r²SCAN run on Ti2GeN(11-20) surface (R-3m), 4.5 Å film finished: vacuum work function = 3.22 eV
r²SCAN run on Ag2Nb3Se6Te(0 1 0) surface (Amm2), 10.2 Å film (remark: doubtful) finished: vacuum work function = 4.27 eV
MS1 run on MnFe2Pt (I4/mmm), (100) surface, 7.2 Å film (remark: not the ground state) finished: vacuum work function = 4.27 eV
r²SCAN run on intermetallic MgYAu2(1 1 0) surface (P4/mmm), 7.2 Å film finished: vacuum work function = 3.44 eV